ordered WSe₁.₅Te₀.₅ in P3m1, No. 156, Bi dopant on a Te site, 1 of 4 replaced by PET-OMat-S+D3(BJ) (machine-learned potential) → substitution energy 1.08 eV
elemental iron (111) surface in Fm3̄m, No. 225, film 13.8 angstroms in thickness by SCAN (remark: doubtful) → work function 5.29 eV; vs observed: Fe (Im-3m): work function 4.3 eV (single crystal, (111) face)
Co₂NiFe in P4/mmm, No. 123 by DFT (LDA) → density of states within about 0.4 eV of the Fermi level 0.950 states/eV per atom, spin polarisation near the Fermi level -62.14 %, largest spin moment on one atom 2.795 μB
ordered Sn₀.₅Ge₀.₅Te (010) surface in Cm, No. 8, film 4.3 angstroms in thickness by DFT-HSE06 → electron affinity 3.71 eV
ordered MoS₁.₅Se₀.₅ in C2/m, No. 12, freestanding sheet, 2 ML by DFT-r2SCAN → ionization energy 5.82 eV
InGaSe2, sheet by DFT-PBEsol → ionization energy 5.37 eV
LaCu2Sn2 in P4/nmm, Sb substituting for Sn (5-fold site), 25% Sb by WC → density of states within about 0.4 eV of the Fermi level 0.310 states/eV per atom
cotunnite-type calcium dihydride (010) surface in Pnma, No. 62, film 7.1 angstroms in thickness by DFT-PBEsol → surface energy 0.75 J/m²
AgCuGeSe3 in Cm by DFT-PBE → formation energy -0.22 eV per atom
HfZr₅N₆O₃ in Cm, No. 8 by DFT-PBEsol (remark: doubtful) → electron effective mass 1.65 electron masses
ordered Sc₀.₂₅Ga₀.₅Al₀.₂₅N in P4̄2m, No. 111, Y dopant on an Al site, 1 of 4 replaced by DFT-PBEsol → lattice constant a 4.638 Å, lattice constant c 4.554 Å, mean distance from the doped site to its 4 nearest neighbours 2.207 Å, change in volume per atom 3.437 %
rutile-type iridium(IV) oxide, neutral vacant Ir site, 24-atom simulation cell, O-rich chemical potentials by DFT-r2SCAN → formation energy 0.96 eV
chromous fluoride in P2₁/c, No. 14, Sb dopant on a Cr site, 1-in-12 doping, with -1.2% equibiaxial strain parallel to (100) by DFT-PBEsol → lattice constant a 3.703 Å, lattice constant b 4.617 Å, lattice constant c 5.445 Å, mean distance from the doped site to its 4 nearest neighbours 2.239 Å, change in volume per atom 4.236 %
Pt₃CuAl₄ in R3, No. 146, Cd dopant on an Al site (next to 2 Cu and 5 Pt), x_Cd = 25% by MS2 (remark: doubtful: the average over energy may be far from the value at the Fermi level itself, and can even change the other way) → density of states within about 0.4 eV of the Fermi level 0.223 states/eV per atom
BaPbSSe in R3m, No. 160 by SevenNet-0 (machine-learned potential) → bulk modulus 40 GPa
WSSe, freestanding sheet by MS2 (remark: doubtful) → electron affinity 3.52 eV
molybdenum(IV) sulfide, neutral vacant Mo site in a sheet, 36-site supercell by HSE06@PBE (remark: doubtful) → calculated widest gap near the Fermi level 0.893 eV
ordered HfSe₀.₂₅S₀.₇₅Te, neutral antisite Se on the Te sublattice (site 1 of 2) in a sheet, 36-site supercell, all Δμ = 0 relative to the elemental phases by DFT-PBEsol → formation energy -0.79 eV
AlInN2 in P4/mmm, (110) surface, 8.8 Å film by revPBE → calculated band gap 0.59 eV; vs observed: Al0.5In0.5N (alloy, wurtzite, P63mc): optical gap 2.56 eV (film, sputtered on sapphire, degenerate n-type 10^20-10^21 cm-3, Burstein-Moss shifted)
CoCuSi₄ (112̄0) surface in R3̄m, No. 166, film 5.8 angstroms in thickness by DFT-PBEsol → surface energy 1.46 J/m²
alpha-titanous chloride, freestanding sheet, 1-layer by rev-vdW-DF2 → cleavage energy 0.23 J/m²
MoSSe in P3̄m1, No. 164, freestanding sheet, 1-layer by vdW-DF-cx (remark: doubtful: it includes the strain energy of another functional's geometry) → formation energy -0.81 eV per atom
ScInNb₂S₄Se₄ in Cm, No. 8, freestanding sheet, 2 ML by PBE+D3(BJ) → cleavage energy 0.46 J/m²
InGaTe₅ in I4̄, No. 82 by vdW-DF-C09 → hole mass (harmonic mean over directions) 0.268 m_e, shear modulus (Hill average) 16.52 GPa, Young's modulus (Hill average) 41.24 GPa, highest zone-centre vibration of the computed cell 207.4 cm⁻¹, energy of mixing from Ga2Te5 and In2Te5 in the I4/m structure 4.080 meV/atom, Poisson's ratio (Hill average) 0.248